First-principles data

AuAg9InBi in Amm2 / r²SCAN / mean bond length at the Bi site for 12-fold coordination: 3.052 Å